Calculated properties

Crystal & Space group & System & Theory & Remark & Result \\
\hline
MgO & Fm-3m & interstitial C, neutral, 2 unpaired electrons & PBEsol & - & nearest-neighbor C–O distance 1.30 Å; spring constant for stretching between carbon and the closest oxygen atom 52.3 eV/Å²; shortest C–Mg distance around C (×3) 2.05 Å; stretching force constant between carbon and each of its 3 nearest magnesium atoms 8.3 eV/Å² \\
gas-phase reaction SeH(iBu) → SeH + iBu & - & - & a collision-limit estimate on r²SCAN-D4//PBE0-D3(BJ) & not checked against measurements & log10 of an upper bound on the high-pressure rate constant in s⁻¹ at 200 °C -9.0; log10 of an upper bound on the high-pressure rate constant in s⁻¹ at 300 °C -4.3; log10 of an upper bound on the high-pressure rate constant in s⁻¹ at 400 °C -0.9 \\
cobalt impurity at the CSL Σ7 (213̄0)[0001] symmetric tilt boundary in close-packed hexagonal ruthenium & - & areal solute density 1/0.61 nm⁻² & RPBE & only its sign in r2SCAN was checked against measurements; the host has moments that may be an artifact & free-surface minus interface segregation energy per solute atom (Rice-Wang, negative = embrittling), with the solute at its as-cleaved surface site 0.05 eV \\
an O vacancy near the interface of amorphous Al2O3 on amorphous In3GaZn2O8 & - & 1.4 Å into the amorphous In3GaZn2O8 from interface 2, at a site bonded to 1 Ga + 2 In + 1 Zn & r2SCAN & one site in one model; a metastable level in HSE06; the glass itself may hold the carrier; not converged with the cell's size; the same calculation in HSE06 missed its lab check & defect level (+1/0) above EV of a-In₃GaZn₂O₈ 1.06 eV \\
hydroxylated monoclinic HfO₂(001), with 7.6 bridging OH per nm², after replacing 5.7 OH per nm² by Cl & - & cell area 1.05 nm² & r²SCAN+rVV10 & - & N_broken (back bonds, per cell) 0.0 \\
H-passivated Si(111) surface with one H bonded to each top-layer Si & - & band of the Si-H stretch of SiH bonded to three Si (3 modes per cell) at the reacting site after the step Si-H* + MoO2Cl2 → Si-MoO2Cl* + HCl, simulation cell of 1.2 nm² & r²SCAN+rVV10 & the product may have lower forms & mean harmonic wavenumber weighted by IR intensity 2171 1/cm; anharmonicity-corrected wavenumber (Morse model) 2092 1/cm; vibrational wavenumber in the harmonic approximation with hydrogen exchanged for deuterium 1561 1/cm \\
free-standing (0001) film of 4 cation layers cut from hexagonal (P-3m1) La2O3 & - & bare slab, Miller indices for a 3.9 × 3.9 × 6.1 Å cell & one-shot HSE06 on r²SCAN+rVV10 orbitals and geometries & this method missed its lab check; the k-mesh can miss a band edge & IE from the bulk valence band edge (two-face mean) 6.40 eV \\
Zn-doped monoclinic Hf₀.₅Zr₀.₅O₂ (P21/c) with Zn on 3.12% of cation sites and charge-compensating vacancies on 1.56% of O sites & - & polar-phase (111) in-plane lattice, ε∥ = 0%, this phase in its lowest-energy epitaxial orientation, single quasirandom Zr₁₆Hf₁₅ZnO₆₃ supercell & LDA & not checked against measurements; the monoclinic phase is strongly distorted & computed band gap (counting any defect levels) 3.82 eV \\